{"compound": "Si: the Si(001) surface with 1 B and 4 Cl added, structure d3e789", "method": "r2SCAN meta-GGA", "energy relative to the starting structure [eV]": -0.55}
{"compound": "GaN defect structure 702406 (atoms added: 1 F, 1 N and 1 Si, atoms removed: 1 Ga)", "method": "r2SCAN meta-GGA", "energy relative to the starting structure [eV]": -1.24}
{"compound": "SiC: 4H-SiC with 3 O added and 1 C removed, in charge state +2, structure f5bfc2", "method": "PBEsol", "energy relative to the starting structure [eV]": -2.30}
{"compound": "SiO2: α-quartz with 1 N and 3 H added, in charge state +1, structure f2759e", "method": "PBEsol", "energy relative to the starting structure [eV]": -1.23}
{"compound": "HfO2: polar orthorhombic HfO2 with 2 H added, in charge state +2, structure 47927f", "method": "PBEsol", "energy relative to the starting structure [eV]": -0.69}
{"compound": "ZrO2: monoclinic ZrO2 with 2 H added, structure 0af70b", "method": "PBEsol", "energy relative to the starting structure [eV]": -1.37}
{"compound": "TiN: the TiN(001) surface with 2 O, 1 W and 3 H added, structure cc15c0", "method": "PBEsol", "energy relative to the starting structure [eV]": -8.48}
{"compound": "InSe: monolayer InSe with 1 Au and 2 O added, and 1 Se removed, structure d7d4e5", "method": "PBEsol", "energy relative to the starting structure [eV]": -2.32}
{"compound": "Ru: the Ru(0001) surface with 1 C and 3 O added, structure 8cd973", "method": "PBEsol", "energy relative to the starting structure [eV]": -0.39}
{"compound": "MoS2: monolayer MoS2 with 1 Cl and 1 H added, and 1 S removed, structure a11fdb", "method": "PBEsol", "energy relative to the starting structure [eV]": -1.15}
{"compound": "Ge: germanium with 2 O and 1 Si added, structure 3b9005", "method": "PBEsol", "energy relative to the starting structure [eV]": -1.92}
{"compound": "Cu: the Cu(111) surface with 1 F and 2 S added, structure 3fd998", "method": "PBEsol", "energy relative to the starting structure [eV]": 0.52}